Formula  Space group  System  Functional  Remark  Result  experiment
tin monosulfide  -  nanosheet  GGA-PBEsol  doubtful  ionization potential 4.5 eV  -
fluorite TiO2  Fm-3m  -  GW (G0W0@PBE)  -  computed band gap 2.2 eV  TiO2 (phase not stated): band gap 3.0 eV (bulk)
BiScSb2Te6  R3m  -  rev-vdW-DF2  -  formation energy -0.4 eV per atom  -
Hf3ReS4Se4  P3m1  at 4 GPa  PBE+D3(BJ)  -  lattice constant a 3.448 Å; lattice constant c 23.34 Å; density 8.056 g/cm³; mean distance to the nearest neighbour 2.543 Å; mean distance from the Hf site to its 6 nearest neighbours 2.582 Å  -
Mn2Fe3Pt4Ni3  Amm2  uniaxially strained by -1.5% along [001]  GGA-PBE  -  density of states within about 0.4 eV of the Fermi level 1.017 states/eV per atom; spin polarisation near the Fermi level -32.76 %; largest spin moment on one atom 3.327 μB; energy relative to the unstrained cell 2.075 meV/atom; uniaxial stress, positive in tension -3.391 GPa  -
sodium niobate  Amm2  -  GGA-PBEsol  without LO-TO splitting  highest zone-center phonon frequency 627 cm⁻¹  -
As2O2Te  R3m  -  GGA-PBE  -  mean electron effective mass 0.24 electron masses  -
PdNiTe4  P2/m  -  PBE+D3(BJ)  -  density of states within about 0.2 eV of the Fermi level 0.484 states/eV per atom  -
Be2TaScGa2  P-3m1  external pressure of 4 GPa  GGA-PBEsol  doubtful  lattice constant a 3.946 Å; lattice constant c 6.128 Å; mean distance from the Ga site to its 3 nearest neighbours 2.283 Å  -
LiBiSe3  R-3c  -  MACE-MPA-0 (machine-learned potential)  doubtful: it relaxed to a cell whose proportions differ from the given one's by over 8%  volume 26 Å³ per atom  -
Ti4InAlC2  P-6m2  under biaxial strain of +1.5% in the (0001) plane  PET-OMAD-S (machine-learned potential)  -  volume 14 Å³ per atom  -
SnBiInTe4  -  sheet, +0.75% biaxial strain in its plane  LDA  -  hole mass (harmonic mean over directions) 0.230 m_e; energy relative to the unstrained cell 0.872 meV/atom; mean in-plane stress, positive in tension 0.774 N/m  -
KMnH3  Pm-3m  spins ferromagnetic  LDA  -  net magnetic moment 0.7 μB per atom  -
IrNi7Si8  Cm  -  GGA-PBEsol  -  volume 12 Å³ per atom  -
ordered Si0.5Ge0.5  Pmma  (010)-plane biaxial strain: +3%, cell clamped out of plane  LDA  -  energy relative to the unstrained cell 23.47 meV/atom; mean in-plane stress, positive in tension 5.644 GPa  -
Ta3TiC4  Pmmm  uniaxially strained by +1.5% along [010]  LDA  -  computed band gap 0.0 eV  -
Ga3Al3PSb5  P3m1  -  PET-MAD-S 1.6 (machine-learned potential)  -  shear modulus (Hill average) 31.93 GPa; Young's modulus (Hill average) 80.19 GPa; elastic constant C11 101.0 GPa; elastic constant C12 34.06 GPa; elastic constant C13 26.56 GPa; elastic constant C33 116.6 GPa  -
Sr2PbMgNb2O9  P-3m1  at 5 GPa  GGA-PBE  -  volume 13 Å³ per atom  -
PbCdTe2  P-4m2  -  GGA-PBEsol  -  volume 40 Å³ per atom  -
SnHfO2S  P4/mmm  -  AM05  -  hole mass (harmonic mean over directions) 0.118 m_e  -
Nb3VC2  P3m1  -  r2SCAN+D3(BJ)  doubtful: the cell is unstable against strain in DFT  bulk modulus 235 GPa  -
AgNiFeF6  P42nm  -  PBE+U  -  volume 13 Å³ per atom  -
SnMoS4  P-6m2  under biaxial strain of -2.4% in the (0001) plane  rev-vdW-DF2  doubtful  energy relative to the unstrained cell 17.90 meV/atom  -
Hg2B  P42/mnm  -  PET-MAD-S 1.6 (machine-learned potential)  -  lowest optical phonon at the zone centre (negative if imaginary) -168.2 cm⁻¹  -